DFT results

- subsurface boron occupying an interstitial position in Si-terminated PtSi(011), axes b < a < c, 1.3 B atoms/nm², most stable site 2.37 to 4.73 Å deep: r2SCAN+rVV10 on rescaled rev-vdW-DF2 geometries (remark: the same calculation in rev-vdW-DF2 missed its lab check on pure metals; a host atom moved far off its site) energy change on absorbing one boron atom from BH₃ gas, leaving 3/2 H₂ in the gas phase (negative if energy is released) 1.33 eV
- interstitial Si in the subsurface of Al/Ru-terminated RuAl(110), 1.3 Si atoms/nm², most stable site 2.15 to 4.3 Å deep: r2SCAN+rVV10 on rescaled rev-vdW-DF2 geometries (remark: the same calculation in rev-vdW-DF2 missed its lab check on pure metals; the slab may have a lower magnetic state; metastable, as a structure with a displaced host atom lies over 1 eV lower) absorption energy (Si taken from solid Si, negative if exothermic) 3.83 eV, energy relative to the adsorbed state Si* 4.99 eV
- interstitial F in the Mo(111) subsurface, 1.9 F atoms/nm², most stable site up to 2.15 Å deep: r2SCAN+rVV10 on rescaled rev-vdW-DF2 geometries (remark: the same calculation in rev-vdW-DF2 missed its lab check on pure metals) ΔE_abs = E(host + F) + ½ E(H₂, gas) − E(host) − E(HF, gas) 3.35 eV, energy relative to the adsorbed state F* 5.08 eV
- subsurface interstitial F under the Ti(0001) surface, 1.9 F atoms/nm², most stable site 2.15 to 4.3 Å deep: BEEF-vdW on rescaled rev-vdW-DF2 geometries (remark: the same calculation in rev-vdW-DF2 missed its lab check on pure metals; magnetic, but relaxed without spin) ΔE_abs = E(host + F) + ½ E(H₂, gas) − E(host) − E(HF, gas) -1.00 eV, energy relative to the adsorbed state F* 1.88 eV
- subsurface interstitial B under the stepped Ir(211) surface, 1.4 B atoms/nm², most stable site 2.15 to 4.3 Å deep: BEEF-vdW on rescaled rev-vdW-DF2 geometries (remark: the same calculation in rev-vdW-DF2 missed its lab check on pure metals) energy change on absorbing one boron atom from BH₃ gas, leaving 3/2 H₂ in the gas phase (negative if energy is released) -0.26 eV, energy relative to the adsorbed state B* 1.64 eV
- O at a subsurface interstitial site of FM Ni(100), 1.8 O atoms/nm², most stable site 2.15 to 4.3 Å deep: BEEF-vdW on rescaled rev-vdW-DF2 geometries (remark: the same calculation in rev-vdW-DF2 missed its lab check on pure metals) energy change on absorbing O from H₂O(g) and releasing H₂(g) (negative if energetically favourable) 2.76 eV, energy relative to the adsorbed state O* 2.94 eV
- interstitial B in the W(110) subsurface, 1.8 B atoms/nm², most stable site 2.15 to 4.3 Å deep: rev-vdW-DF2 (remark: this method missed its lab check on pure metals) energy change on absorbing one boron atom from BH₃ gas, leaving 3/2 H₂ in the gas phase (negative if energy is released) 0.95 eV, energy relative to the adsorbed state B* 2.14 eV
- subsurface interstitial C under the Ru(10-11) surface, 1.5 C atoms/nm², most stable site 2.15 to 4.3 Å deep: r2SCAN+rVV10 on rescaled rev-vdW-DF2 geometries (remark: the same calculation in rev-vdW-DF2 missed its lab check on pure metals) C absorption energy relative to CH₄(g) − 2 H₂(g) (negative if exothermic) 2.78 eV, energy relative to the adsorbed state C* 2.22 eV
- interstitial P in the Pt(111) subsurface, 2.1 P atoms/nm², most stable site up to 2.15 Å deep: RPBE on rescaled rev-vdW-DF2 geometries (remark: the same calculation in rev-vdW-DF2 missed its lab check on pure metals) energy change on absorbing one phosphorus atom from PH₃ gas, leaving 3/2 H₂ in the gas phase (negative if energy is released) -1.10 eV, energy relative to the adsorbed state P* 0.86 eV
- interstitial S in the Pd(111) subsurface, 1.7 S atoms/nm², most stable site 2.15 to 4.3 Å deep: BEEF-vdW on rescaled rev-vdW-DF2 geometries (remark: the same calculation in rev-vdW-DF2 missed its lab check on pure metals) energy change on absorbing S from H₂S(g) and releasing H₂(g) (negative if energetically favourable) 0.17 eV, energy relative to the adsorbed state S* 1.75 eV
- subsurface interstitial Cl under the Co/Si-terminated CoSi2(110) surface, 1.2 Cl atoms/nm², most stable site 2.15 to 4.3 Å deep: r2SCAN+rVV10 on rescaled rev-vdW-DF2 geometries (remark: the same calculation in rev-vdW-DF2 missed its lab check on pure metals; metastable, as a structure with a displaced host atom lies over 1 eV lower) ΔE_abs = E(host + Cl) + ½ E(H₂, gas) − E(host) − E(HCl, gas) 5.33 eV, energy relative to the adsorbed state Cl* 6.49 eV
- interstitial F in the Nb(110) subsurface, 1.6 F atoms/nm², most stable site 2.15 to 4.3 Å deep: RPBE on rescaled rev-vdW-DF2 geometries (remark: the same calculation in rev-vdW-DF2 missed its lab check on pure metals) ΔE_abs = E(host + F) + ½ E(H₂, gas) − E(host) − E(HF, gas) 1.29 eV, energy relative to the adsorbed state F* 3.00 eV